With TASK, we obtain for gallium on the silicon site near the interface of Si$_{3}$N$_{4}$ on polar-face GaN (Si$_{3}$N$_{4}$/GaN interface #1 (Ga-polar, (0001)), 1.7 Å on the amorphous Si$_{3}$N$_{4}$ side, bonded to 4 N) (remark: one site in one model; one charge is only metastable; the glass itself may hold the carrier; the same calculation in HSE06 missed its lab check) a thermodynamic charge transition level ε(0/-1) referenced to the GaN valence band maximum of 0.14 eV.
With r²SCAN+rVV10, we obtain for a C atom (in C4H10Ga; bonded to 3 H and C; 3.0 Å above the adsorbate-free surface's top heavy atom) of reacted GaEt3 (split into C4H10Ga (on O) and C2H5 (on Ga)) on β-Ga$_{2}$O$_{3}$ (010) surface without adsorbates (θ = 0.73 nm⁻²) (remark: the surface is metastable, as it has a lower form; other products may be lower) a length of the C–H bond of 1.09 Å and a d_C-C of 1.53 Å.